Computed values

Task: estimate the HSE result for a neutral O interstitial in Cu₂TiGe (No. 123) (32-atom simulation cell, with respect to the elemental phases) (remark: doubtful: it includes the strain energy of another functional's geometry).
Answer: ΔE_f -3.05 eV

Task: estimate the SevenNet-l3i5 (machine-learned potential) result for a neutral C interstitial in PtTiSi (No. 62) (24-atom simulation cell, with respect to the elemental phases).
Answer: ΔE_f 1.84 eV

Q: What does GGA-PBEsol give for a neutral missing vanadium atom in VTaO₅ (No. 129) (28-atom simulation cell, with respect to the elemental phases)?
A: The ΔE_f is 16.20 eV.

Q: What does HSE give for a neutral Pt antisite on the Zn site in ZnPt₂Sc (No. 139) (32-atom simulation cell, with respect to the elemental phases) (remark: doubtful: it includes the strain energy of another functional's geometry)?
A: The ΔE_f is -0.28 eV.

Q: What does r²SCAN give for a neutral missing Ni atom (site 2 of 3) in Ni₇Ti (No. 187) (24-atom simulation cell, Ni-rich chemical potentials)?
A: The ΔE_f is 1.44 eV.

Task: estimate the r²SCAN result for a neutral missing Hf atom (site 4 of 4) in Ti₂ZrHf₅N₄ (No. 1) (36-atom simulation cell, with respect to the elemental phases).
Answer: ΔE_f 4.00 eV

Q: What does BEEF-vdW give for a neutral missing Al atom (6-fold site) in Al₁₁Sr₃ (No. 71) (42-atom simulation cell, Al-rich chemical potentials) (remark: doubtful: it includes the strain energy of another functional's geometry)?
A: The ΔE_f is 0.93 eV.

Task: estimate the optB88-vdW result for a neutral missing La atom in AuNi₄La (No. 187) (36-atom simulation cell, with respect to the elemental phases) (remark: doubtful: it includes the strain energy of another functional's geometry).
Answer: ΔE_f 4.25 eV

Q: What does r²SCAN+D3(BJ) give for a neutral missing S atom in Ag₃NaS₂ (No. 227) (24-atom simulation cell, with respect to the elemental phases) (remark: doubtful: it includes the strain energy of another functional's geometry)?
A: The ΔE_f is 2.32 eV.

Task: estimate the BLYP result for a neutral missing Pt atom in PtIr₃Ge₄ (No. 6) (32-atom simulation cell, with respect to the elemental phases) (remark: doubtful: it includes the strain energy of another functional's geometry).
Answer: ΔE_f 0.27 eV

Task: estimate the BLYP result for a neutral Pb antisite on the U site in AuCu3-type Pb₃U (32-atom simulation cell, U-rich chemical potentials) (remark: not the ground state; doubtful: it includes the strain energy of another functional's geometry).
Answer: ΔE_f -0.38 eV

Task: estimate the HSE result for a neutral missing Ba atom (next to 2 Se and 4 Te) in Ba₄SeTe₃ (No. 65) (32-atom simulation cell, with respect to the elemental phases) (remark: doubtful: it includes the strain energy of another functional's geometry).
Answer: ΔE_f 6.97 eV

Q: What does SG4 give for a neutral In-on-Sn antisite (next to 3 Cu) in AuCuIn2Sn4 (P3m1) (32-atom cell, from the pure elements) (remark: doubtful: it includes the strain energy of another functional's geometry)?
A: The ΔE_f is 0.10 eV.

Task: estimate the MS-B86bl result for a neutral N vacancy in Mg3AuN (Pm-3m) (40-atom cell, from the pure elements) (remark: doubtful: it includes the strain energy of another functional's geometry).
Answer: ΔE_f 1.00 eV

Q: What does HSE give for a neutral K antisite on the Rb site in Ag₃KRb₂Sb₂ (No. 166) (32-atom simulation cell, with respect to the elemental phases) (remark: doubtful: it includes the strain energy of another functional's geometry)?
A: The ΔE_f is -0.10 eV.

Q: What does HSE give for a neutral Zn interstitial in ZnCd₃S₄ (No. 38) (32-atom simulation cell, with respect to the elemental phases)?
A: The ΔE_f is 2.59 eV.

Task: estimate the MACE-MPA-0 (machine-learned potential) result for a neutral missing Hf atom (12-fold site) in Zr₃Hf₅N₂ (No. 15) (40-atom simulation cell, with respect to the elemental phases).
Answer: ΔE_f 2.35 eV

Q: What does GGA-PBEsol give for a neutral Al vacancy (site 4 of 4) in ScGaAl4N6 (P3m1) (36-atom cell, from the pure elements)?
A: The ΔE_f is 9.11 eV.

Q: What does PET-OMAD-S (machine-learned potential) give for a neutral missing Ag atom (site 3 of 3) in BiAg₅Sc₆ (No. 71) (24-atom simulation cell, with respect to the elemental phases)?
A: The ΔE_f is 1.32 eV.

Task: estimate the HSE result for a neutral missing P atom (site 2 of 5) in AlB₅P₅As (No. 6) (24-atom simulation cell, with respect to the elemental phases) (remark: doubtful: it includes the strain energy of another functional's geometry).
Answer: ΔE_f 5.09 eV

Task: estimate the r²SCAN+D3(BJ)-ATM result for a neutral Nb antisite on the Ta site (site 2 of 2) in V₂NbTa₂N₅ (No. 156) (40-atom simulation cell, with respect to the elemental phases).
Answer: ΔE_f 0.05 eV

Q: What does HSE give for a neutral Cu interstitial in NbTaAg₆S₈ (No. 115) (32-atom simulation cell, with respect to the elemental phases) (remark: doubtful: it includes the strain energy of another functional's geometry)?
A: The ΔE_f is 1.36 eV.

Q: What does GGA-PBEsol give for a neutral Al antisite on the Cu site (next to 1 Al, 3 Co and 8 Cu) in AlCu₁₂PtCo₂ (No. 12) (32-atom simulation cell, with respect to the elemental phases)?
A: The ΔE_f is -0.96 eV.

Q: What does GGA-PBEsol give for a neutral Pt antisite on the Ga site in GaPt₂Mg₄Si (No. 187) (32-atom simulation cell, with respect to the elemental phases) (remark: doubtful)?
A: The ΔE_f is 1.12 eV.

Task: estimate the vdW-DF-C09 result for a neutral B interstitial in Mo₇Nb (No. 166) (32-atom simulation cell, Nb-rich chemical potentials) (remark: doubtful: it includes the strain energy of another functional's geometry).
Answer: ΔE_f 1.44 eV

Q: What does r²SCAN+SOC give for a neutral Ga antisite on the Pd site in Ga₂PdRu (No. 225) (32-atom simulation cell, with respect to the elemental phases)?
A: The ΔE_f is 2.62 eV.

Task: estimate the GGA-PBEsol result for a neutral Pd interstitial in PdRb₂F₃Cl (No. 38) (28-atom simulation cell, with respect to the elemental phases).
Answer: ΔE_f 1.87 eV

Task: estimate the HSE result for a neutral missing Sn atom (site 1 of 3) in Sn₄IrPd₃La₂ (No. 115) (30-atom simulation cell, with respect to the elemental phases) (remark: doubtful: it includes the strain energy of another functional's geometry).
Answer: ΔE_f 2.42 eV

Task: estimate the BEEF-vdW result for a neutral Ti antisite on the W site in WTiP₂ (No. 164) (36-atom simulation cell, with respect to the elemental phases).
Answer: ΔE_f -1.39 eV

Task: estimate the GGA-PBEsol result for a neutral W vacancy in Ta2WMo (F-43m) (32-atom cell, from the pure elements).
Answer: ΔE_f 4.37 eV

Q: What does r²SCAN give for a neutral Al antisite on the Pd site (4-fold site) in Al₄CuPd₃La₂ (No. 115) (30-atom simulation cell, with respect to the elemental phases)?
A: The ΔE_f is 0.84 eV.

Q: What does r²SCAN+D3(BJ) give for a neutral Zr antisite on the Ti site (site 2 of 2) in MoZr₂Ti₂C₅ (No. 160) (40-atom simulation cell, with respect to the elemental phases)?
A: The ΔE_f is 0.07 eV.